Calculated properties

Crystal	Space group	Method	Result
Ag5PSe6	C2/m	r²SCAN	unscreened Drude ħω_p 2.71 eV; smallest principal value of unscreened ħω_p 2.37 eV; lowest plasmon frequency 16.18 eV; fraction of incident sunlight absorbed by an opaque specimen 48 %; fraction of daylight transmitted by a 10-nm-thick film 51 %; width of the hyperbolic frequency range 0.00 eV
Ir4RuTi5	P4/mmm	r²SCAN	optical reflectivity R at 450 nm 53 %; optical reflectivity R at 550 nm 50 %; optical reflectivity R at 633 nm 44 %; optical reflectivity R at 650 nm 43 %
Pd6TiCa	P4/mmm	r²SCAN	L* 81; CIE a* 5; b* 5; CIELAB chroma C* 7
Li2AgBr2Cl	Cmc21	r2SCAN+rVV10	shortest Li–Cl distance 2.33 angstrom; shortest Li–Br distance 2.50 angstrom; shortest Ag–Cl distance 2.60 angstrom
Mg6Au5Sn	Immm	r²SCAN	free-carrier plasma frequency 6.70 eV; square root of the mean-square Fermi velocity 11.0 ×10⁵ m/s; ρ0λ product 12.5 ×10⁻¹⁶ Ω m²; ωp,min 6.42 eV; largest principal plasma frequency 7.18 eV; electrical resistivity times electron mean free path (ρ·λ) for transport along the best axis 11.1 ×10⁻¹⁶ Ω m²
V2Zn3Pb3PoO14	P321	r²SCAN	V-site Vzz -1.92 ×10²¹ V/m²; vanadium electric field gradient (EFG) asymmetry parameter 0.00; V NQCC (absolute value) 2.41 MHz; highest zero-field quadrupole resonance frequency of the V nuclei 0.517 MHz; Po-site Vzz 1.18 ×10²¹ V/m²; polonium electric field gradient (EFG) asymmetry parameter 0.00
Ba2PdAgSb2	P-6m2	r2SCAN+rVV10	unscreened Drude ħω_p 3.10 eV; smallest principal value of unscreened ħω_p 0.22 eV; lowest plasmon frequency 11.13 eV; fraction of incident sunlight absorbed by an opaque specimen 60 %; fraction of daylight transmitted by a 10-nm-thick film 42 %; width of the hyperbolic frequency range 0.26 eV
LaCr3(BO3)4	R32	r2SCAN+U	G 70.7 GPa; modulus of elasticity in tension 188 GPa; lateral contraction ratio ν 0.33; ρ 4.40 g/cm3; hydrostatic bulk modulus 175 GPa; Ranganathan–Ostoja-Starzewski anisotropy index 1.7
C2H18N8O8P2	P-1	r2SCAN+rVV10	single-crystal elastic constant C11 44.1 GPa; single-crystal elastic constant C12 17.8 GPa; single-crystal elastic constant C13 25.1 GPa; single-crystal elastic constant C22 28.6 GPa; single-crystal elastic constant C23 4.3 GPa; single-crystal elastic constant C33 52.4 GPa
AuSc4SiN	Cmcm	r²SCAN	L* 75; CIE a* -3; b* 3; CIELAB chroma C* 4
orthorhombic silver(I) sulfate	Fddd	r²SCAN	a-axis hole mass mh,a 1.7 m₀; hole eff. mass (c direction) 2.0 m₀; hole effective mass along b 3.1 m₀
NaLa2USe6	R3	r2SCAN+rVV10	density of states effective mass for electrons 12 m₀; Nc at 300 K 1e+21 cm^-3; energy separation to the next conduction band of the same spin 0.01 eV; hole DOS mass mdh 24 m₀; valence band effective density of states Nv at 300 K 3e+21 cm^-3; energy separation to the next valence band of the same spin 0.28 eV
ErPdCu4	F-43m	r²SCAN	real permittivity ε′ at 633 nm -2.2; ε″(633 nm) 14
ZnAgY	P6_3/mmc	r²SCAN	compression modulus 70 GPa
Ga2ZnPdIr2Zr3	Amm2	r²SCAN	partial DOS of Zr 4d states at EF per eV and Zr atom 0.53; partial DOS of Ir 5d states at EF per eV and Ir atom 0.37; partial DOS of Pd 4d states at EF per eV and Pd atom 0.16; partial DOS of Zn 3d states at EF per eV and Zn atom 0.008; partial DOS of Ga 4s states at EF per eV and Ga atom 0.026; partial DOS of Ga 4p states at EF per eV and Ga atom 0.38
CuPd2Nb	I4/mmm	r²SCAN	g(EF) 0.51 per eV per atom